Computed values

[r2SCAN] C54 TiSi2(001) with 8.3 O atoms per nm², deposited at random and annealed, mean of 2 samples, 157 Å² surface cell, with a the shortest axis and c the longest (remark: the bare face reconstructs in this cell): mean Si–O bond distance across the interface between added atoms and substrate = 1.75 Å, mean Ti–O bond distance across the interface between added atoms and substrate = 2.12 Å